Calculated properties

With optB88-vdW, we obtain for Pb2Cd3ZnSe6 [P4/mmm, tetragonal] (external pressure of 1.5 GPa) a density of states within about 0.4 eV of the Fermi energy of 0.187 states/eV per atom.

With PBEsol, we obtain for Pb3ZrNb2O9 [P4mm, tetragonal] (-0.8% strain applied along the [001] axis) a density of states within about 0.4 eV of the Fermi energy of 0.288 states/eV per atom, an elastic strain energy of 0.695 meV per atom and an applied uniaxial stress (σ > 0 for tension) of -1.978 GPa.

With PBE, we obtain for MgTi2O4 [Fd-3m] a density of states within about 0.4 eV of the Fermi energy of 0.584 states/eV per atom.

Calculations on NbHf3O8 [C222, orthorhombic] with PBEsol yield a density of states within about 0.4 eV of the Fermi energy of 0.328 states/eV per atom.

Calculations on Rh2NiAgAl12 [I4/mmm, tetragonal] (external pressure of 8 GPa) with PBEsol yield a density of states within about 0.4 eV of the Fermi energy of 0.332 states/eV per atom.

With PBE, we obtain for ReSeO6 [P6/mmm, hexagonal] (external pressure of 1.5 GPa) (remark: doubtful) a density of states within about 0.4 eV of the Fermi energy of 0.194 states/eV per atom.

With PBE, we obtain for Lu2CoZn4Pb4 [Pmm2] a density of states within about 0.4 eV of the Fermi energy of 0.499 states/eV per atom.

Calculations on Hf3V3Al6C10 [P-3m1, trigonal] with PBEsol yield a density of states within about 0.4 eV of the Fermi energy of 0.238 states/eV per atom.